## Li2TaNbO6 (R3), neutral Li vacancy (site 1 of 2), 40-atom cell
BLYP results
net spin moment of the cell: 1 μB
largest spin moment on one atom: 0.097 μB

## willemite-II Si₃N₄ (I4̄3d), carbon-on-nitrogen substitution, on 1 of 16 sublattice sites
DFT (LDA) results
net spin moment of the cell: 1 μB
largest spin moment on one atom: 0.224 μB

## B20 CoSi (P2₁3), iron-on-cobalt substitution, on 1 of 16 sublattice sites
DFT-PBE results
remark: doubtful: the moment doesn't fit the electron count, so bands are partly filled on this k-mesh
net spin moment of the cell: 0.579 μB
largest spin moment on one atom: 0.274 μB

## sodium aluminum phosphide (Na₃AlP₂) (C2/c), silicon-on-phosphorus substitution, on 1 of 8 sublattice sites
r2SCAN+rVV10 results
net spin moment of the cell: 1 μB
largest spin moment on one atom: 0.193 μB

## ordered Si₀.₅Sn₀.₅ (F4̄3m), neutral tin vacancy defect, cell size N_atoms = 32
DFT-HSE06 results
remark: doubtful
net spin moment of the cell: 0.246 μB
largest spin moment on one atom: 0.012 μB

## AlBNP (R3m), neutral nitrogen vacancy defect, cell size N_atoms = 28
DFT (LDA) results
remark: doubtful
net spin moment of the cell: 0.333 μB
largest spin moment on one atom: 0.022 μB

## 2H-WSSe, rhenium-on-tungsten substitution, on 1 of 8 sublattice sites
PBE+D3(BJ) results
remark: doubtful
net spin moment of the cell: 0.237 μB
largest spin moment on one atom: 0.097 μB

## ordered W₀.₅Mo₀.₅Se₁.₅Te₀.₅ (P3m1), phosphorus-on-tellurium substitution (next to 3 W), 16.7% P doping
DFT-PBE results
remark: doubtful
net spin moment of the cell: 0.001 μB
largest spin moment on one atom: 0.001 μB

## ordered InP₀.₇₅As₀.₂₅ (R3m), germanium-on-arsenic substitution, on 1 of 4 sublattice sites
DFT-PBE results
remark: doubtful: the moment doesn't fit the electron count, so bands are partly filled on this k-mesh
net spin moment of the cell: 0.555 μB
largest spin moment on one atom: 0.054 μB

## WMoS2Se2 (P-6m2), Sb substituting for W, 25% Sb
RPBE results
remark: doubtful
net spin moment of the cell: 0.161 μB
largest spin moment on one atom: 0.030 μB

## hexagonal ZnTe (P6₃mc), neutral zinc-on-tellurium antisite defect, cell size N_atoms = 36
DFT-HSE06 results
net spin moment of the cell: 2 μB
largest spin moment on one atom: 0.229 μB

## Al4Se3S (P3m1), Cd substituting for Al (site 2 of 4), 1 in 16
PBE+D3 results
remark: doubtful: the moment doesn't fit the electron count, so bands are partly filled on this k-mesh
net spin moment of the cell: 0.556 μB
largest spin moment on one atom: 0.027 μB

## rubidium platinum iodide (Rb₂PtI₆) (Fm3̄m), neutral oxygen in an interstitial position, cell size N_atoms = 36
DFT-r2SCAN results
remark: doubtful: the moment doesn't fit the electron count, so bands are partly filled on this k-mesh
net spin moment of the cell: 1.83 μB
largest spin moment on one atom: 1.156 μB

## ordered In₀.₅Ga₁.₅O₃ (R3), neutral gallium vacancy defect (site 1 of 3), cell size N_atoms = 40
DFT-PBE results
net spin moment of the cell: 3 μB
largest spin moment on one atom: 0.436 μB

## ordered W₀.₂₅Mo₀.₇₅S₂ (Cm), chlorine-on-sulfur substitution (site 6 of 6), 4.17% Cl doping
DFT-PBE results
remark: doubtful
net spin moment of the cell: 0.000 μB
largest spin moment on one atom: 0.000 μB

## NaCuO (I4/mmm), neutral Cu vacancy, 36-atom cell
DFT-PBEsol results
net spin moment of the cell: 0.977 μB
largest spin moment on one atom: 0.160 μB

## PbSi₅C₆ (P3m1), neutral carbon vacancy defect (site 3 of 6), cell size N_atoms = 36
HSEsol results
remark: doubtful
net spin moment of the cell: 0.444 μB
largest spin moment on one atom: 0.052 μB

## copper tin fluoride (CuSnF₆) (P1̄), indium-on-tin substitution, on 1 of 4 sublattice sites
DFT-r2SCAN results
net spin moment of the cell: 5 μB
largest spin moment on one atom: 0.958 μB

## nickel oxide (NiO) (R3̄m), iron-on-nickel substitution, -3% biaxial strain in the (0001) plane, 1/14 doping
revPBE results
remark: doubtful: the moment doesn't fit the electron count, so bands are partly filled on this k-mesh
net spin moment of the cell: 2.464 μB
largest spin moment on one atom: 3.378 μB

## ordered Ge₁.₅Si₁.₅N₄ (Pm), neutral germanium vacancy defect (site 1 of 3), cell size N_atoms = 28
DFT-PBEsol results
net spin moment of the cell: 4 μB

## PbSiC₂ (P3m1), neutral silicon vacancy defect (site 1 of 2), cell size N_atoms = 32
DFT-PBEsol results
remark: doubtful: the moment doesn't fit the electron count, so bands are partly filled on this k-mesh
net spin moment of the cell: 0.811 μB
largest spin moment on one atom: 0.070 μB

## CaCN₂ (C2/m), neutral carbon vacancy defect, 32-atom supercell at -0.5% (0001) epitaxial strain
DFT-PBEsol results
remark: doubtful
net spin moment of the cell: 2 μB

## SnSi₅C₆ (P3m1), neutral silicon vacancy defect (site 3 of 5), cell size N_atoms = 36
DFT-PBEsol results
remark: doubtful: the moment doesn't fit the electron count, so bands are partly filled on this k-mesh
net spin moment of the cell: 1.201 μB
largest spin moment on one atom: 0.244 μB

## Na3As-type Li₃P, germanium-on-phosphorus substitution, 12.5% Ge-doped, under +2% (0001) epitaxial strain
DFT-PBEsol results
remark: doubtful
net spin moment of the cell: 0.110 μB
largest spin moment on one atom: 0.021 μB